DFT results

We ran RPBE//r²SCAN+rVV10 on the reaction C2H3O2* + H2O → AcOH + OH* at a full inhibitor layer of acetic acid (bound by AcOH → C2H3O2* + ½ H2; 6.8 per nm²) on clean Co(0001) (in-plane cell area 1.47 nm²) (remark: r2SCAN+rVV10 missed its lab check on layers' densities and losses; from a constrained structure, not a true saddle) and found that its energy barrier with respect to the adsorbed state is 0.46 eV and its energy of the transition state with respect to the separated reactants is 0.68 eV.
When the reaction Co(C5H5)(CO)* + H2 → Co(C5H5)(CO)(H2) (which leaves the surface, with the co-reactant's H-H bond parted) on amorphous Si3N4 with 4.3 NH2 and 4.3 NH per nm², carrying the product of CoCp(CO)2 → Co(C5H5)(CO)* + CO (in-plane cell area 1.16 nm²) is calculated with optB88-vdW//r²SCAN+rVV10 (remark: not checked against measurements; a lower path may exist; a spin crossing wasn't calculated; a structure isn't fully relaxed; its edge-sharing tetrahedra may be unusually reactive; its electronic state is in doubt; one patch of a glass that a learned potential made; the precursor's own reaction is doubtful; the slab has a lower form), the energy barrier with respect to the adsorbed state is 1.14 eV and the energy of the transition state with respect to the separated reactants is 1.02 eV.
When the reaction MoCl5 → MoCl4* + Cl* at a full inhibitor layer of pyridine (bound by pyridine → C5H4N* + ½ H2; 5.2 per nm²) on bare TaN(100), cubic phase, distorted (in-plane cell area 1.54 nm²) is calculated with optB88-vdW//r²SCAN+rVV10 (remark: not checked against measurements; from a constrained structure, not a true saddle; its electronic state is in doubt; the adsorbed precursor is ionized, so this holds only at about one per cell; the ideal slab's distortion is peculiar to this cell; the reference layer relaxed to a lower form), the energy barrier with respect to the adsorbed state is 1.16 eV.
We ran optB88-vdW//r²SCAN+rVV10 on the reaction Rh(acac)3 → C15H20O6Rh* + H* (by C-H scission; Rh(acac)3 = tris(acetylacetonato)rhodium) on clean Cu(111) (in-plane cell area 1.48 nm²) (remark: r2SCAN+rVV10 missed its lab check on barriers; a lower, reacted state exists) and found that its energy barrier with respect to the adsorbed state is 1.02 eV.
When the reaction MoO2Cl2 → MoO2Cl* + Cl* on W(110) surface covered by half a monolayer of oxygen on triply coordinated sites in a (2×1) pattern (in-plane cell area 1.13 nm²) is calculated with r²SCAN+rVV10 (remark: this method missed its lab check on barriers; a bond of the adsorbed molecule is much longer than in the gas; a lower path may exist; a structure isn't fully relaxed; other bonds change too), the energy barrier with respect to the adsorbed state is 0.24 eV.
We ran optB88-vdW//r²SCAN+rVV10 on the reaction Si-H* + Ru(PhEt)(Et-chd) → Si-Ru(PhEt)(Et-chd·H)* (Ru(PhEt)(Et-chd) = (1-ethyl-1,4-cyclohexadiene)(ethylbenzene)ruthenium) on (101) face of α-cristobalite (SiO2) bearing 4.9 silicon–hydrogen bonds per square nanometer (in-plane cell area 1.63 nm²) (remark: r2SCAN+rVV10 missed its lab check on barriers; a lower path may exist) and found that its energy barrier with respect to the adsorbed state is 1.58 eV and its energy of the transition state with respect to the separated reactants is 0.67 eV.
When the reaction Si-H* + MoCl5 → Si-MoCl4* + HCl on Si(110) slab with one H adsorbed on each Si atom of the top layer (in-plane cell area 1.25 nm²) is calculated with r²SCAN+rVV10 (remark: this method missed its lab check on barriers; a spin crossing wasn't calculated), the energy barrier with respect to the adsorbed state is 1.03 eV and the energy of the transition state with respect to the separated reactants is 0.54 eV.
When the reaction RuEt(CO)2* + H2 → RuH(CO)2* + C2H6 on hydroxylated monoclinic ZrO2(-111), with 4.5 bridging OH per nm², carrying the product of O-H* + RuCpEt(CO)2 → O-RuEt(CO)2* + CpH (in-plane cell area 1.33 nm²) is calculated with rev-vdW-DF2//r²SCAN+rVV10 (remark: not checked against measurements; a higher saddle may lie on the way; the reference surface relaxed to a lower form), the energy barrier with respect to the adsorbed state is 0.69 eV and the energy of the transition state with respect to the separated reactants is 0.61 eV.